First-principles data

| crystal | space group | system | functional | remark | result | measured |
|---|---|---|---|---|---|---|
| Al2Ca3O6 | I4/mmm | - | r²SCAN | - | directional harmonic mean hole mass ⟨1/mh*⟩⁻¹ 1.038 m_e | - |
| AlCuMg2S4 | I-42m | with the lattice vectors of Mg2CuAlSe4 | PBEsol | doubtful | directional harmonic mean hole mass ⟨1/mh*⟩⁻¹ 1.670 m_e | - |
| Cs3PoF | Pm-3m | - | LDA | - | directional harmonic mean hole mass ⟨1/mh*⟩⁻¹ 0.391 m_e; GH 13.23 GPa; polycrystalline Young's modulus (Hill) 34.01 GPa; C11 49.01 GPa; C12 15.21 GPa | - |
| wolframite InTaO4 | P2/c | -0.5% biaxial strain in the (001) plane | r²SCAN | - | directional harmonic mean hole mass ⟨1/mh*⟩⁻¹ 2.002 m_e; strain energy per atom 0.698 meV per atom; average in-plane normal stress (+ tensile, − compressive) -1.548 GPa | - |
| Ba3Ga2O6 | I4/mmm | at 5 GPa | PBEsol | - | directional harmonic mean hole mass ⟨1/mh*⟩⁻¹ 1.141 m_e | - |
| chalcopyrite CdP2Sn | - | +5.4% [110]/[001] shear strain | rSCAN | - | directional harmonic mean hole mass ⟨1/mh*⟩⁻¹ 0.158 m_e | - |
| NaMg2AlSeS3 | Cm | -1% biaxial strain in the (010) plane | mTASK | doubtful | directional harmonic mean hole mass ⟨1/mh*⟩⁻¹ 2.265 m_e | - |
| AlO3Sc | R-3 | - | SCAN | - | directional harmonic mean hole mass ⟨1/mh*⟩⁻¹ 1.090 m_e | - |
| brownmillerite In2O5Sr2 | - | +1.6% biaxial strain in (100), no Poisson relaxation | r²SCAN | doubtful | directional harmonic mean hole mass ⟨1/mh*⟩⁻¹ 0.773 m_e | - |
| CaO6Pb2Ti | P4mm | -0.75% equibiaxial strain in (001) | r²SCAN | - | directional harmonic mean hole mass ⟨1/mh*⟩⁻¹ 0.726 m_e; strain energy per atom 0.431 meV per atom; average in-plane normal stress (+ tensile, − compressive) -0.799 GPa | - |
| C6H16O14 | P-1 | at 2 GPa | r²SCAN | - | directional harmonic mean hole mass ⟨1/mh*⟩⁻¹ 1.708 m_e | - |
| Mg4HfSiO8 | P3m1 | - | r²SCAN | doubtful | directional harmonic mean hole mass ⟨1/mh*⟩⁻¹ 2.789 m_e | - |
| CdIn2S4 | R-3m | - | r2SCAN+D3(BJ) | - | directional harmonic mean hole mass ⟨1/mh*⟩⁻¹ 0.853 m_e | CdIn2S4 (Fd-3m): hole mass = 0.3 m_e |
| H4MgNa2 | I4/mmm | - | r²SCAN | doubtful | directional harmonic mean hole mass ⟨1/mh*⟩⁻¹ 1.043 m_e; C11 65.31 GPa; Poisson's ratio (Voigt–Reuss–Hill average) 0.188; transverse wave speed cT in a polycrystalline solid 4.229 km/s; Debye temperature from elastic constants 602.1 K | - |
| Au2CdSiTe4 | I-42m | - | TASK | - | directional harmonic mean hole mass ⟨1/mh*⟩⁻¹ 0.082 m_e | - |
| C4H12Ag2N4O8Pt | P21/c | - | r2SCAN+D3(BJ) | doubtful | directional harmonic mean hole mass ⟨1/mh*⟩⁻¹ 1.069 m_e | - |
| CO2 | Cmce | at 0.5 GPa | r²SCAN | - | directional harmonic mean hole mass ⟨1/mh*⟩⁻¹ 2.570 m_e | - |
| O2SnZn | P21/m | - | rev-vdW-DF2 | doubtful | directional harmonic mean hole mass ⟨1/mh*⟩⁻¹ 1.252 m_e | - |
| SeS | P1 | +1% biaxial strain in the (001) plane | rMGGAC | doubtful | directional harmonic mean hole mass ⟨1/mh*⟩⁻¹ 0.894 m_e | - |
| O6PbSr2Zr | P21/c | - | PBEsol | doubtful | directional harmonic mean hole mass ⟨1/mh*⟩⁻¹ 1.203 m_e | - |
| H22N2O6P2Si6 | P21/c | - | r2SCAN+rVV10 | doubtful | directional harmonic mean hole mass ⟨1/mh*⟩⁻¹ 3.240 m_e | - |
| 4H-CGe | - | uniaxial strain ∥ [0001]: -4.5% | GFN1-xTB (tight binding) | - | directional harmonic mean hole mass ⟨1/mh*⟩⁻¹ 0.547 m_e; strain energy per atom 27.96 meV per atom; longitudinal stress in uniaxial tension (+) or compression (−) -16.27 GPa | - |
| ordered In0.5Al0.5P0.5As0.5 | P3m1 | uniaxial strain ∥ [1-100]: -3% | r2SCAN+D3(BJ) | - | directional harmonic mean hole mass ⟨1/mh*⟩⁻¹ 0.243 m_e; strain energy per atom 6.984 meV per atom; longitudinal stress in uniaxial tension (+) or compression (−) -3.056 GPa | - |
| tetragonal NbO4Y | - | - | vdW-DF3-opt2 | doubtful | directional harmonic mean hole mass ⟨1/mh*⟩⁻¹ 2.047 m_e | - |
| BrCl5Cs2Ge | I4mm | - | HSE06 | doubtful | directional harmonic mean hole mass ⟨1/mh*⟩⁻¹ 1.720 m_e | - |
| C12H14N4O2 | P21/c | at 4.5 GPa | r2SCAN+D3(BJ) | doubtful | directional harmonic mean hole mass ⟨1/mh*⟩⁻¹ 5.820 m_e | - |
| HfSnS4 | P-3m1 | - | LDA | doubtful | directional harmonic mean hole mass ⟨1/mh*⟩⁻¹ 2.017 m_e | - |
| AsBiCdO5 | P-1 | +3% biaxial strain in (001), no Poisson relaxation | PBEsol | doubtful | directional harmonic mean hole mass ⟨1/mh*⟩⁻¹ 3.147 m_e | - |
| CdPb4S4Se | R3m | +2.25% uniaxial strain along [11-20] | mTASK | - | directional harmonic mean hole mass ⟨1/mh*⟩⁻¹ 0.273 m_e | - |
| C12H12S4 | P21/c | at 1 GPa | LDA | - | directional harmonic mean hole mass ⟨1/mh*⟩⁻¹ 0.675 m_e | - |
| SnGe4Te5 | Cm | - | LDA | - | directional harmonic mean hole mass ⟨1/mh*⟩⁻¹ 0.069 m_e | - |
| AlGa2P3 | Cm | at 1 GPa | PBEsol | - | directional harmonic mean hole mass ⟨1/mh*⟩⁻¹ 0.310 m_e | - |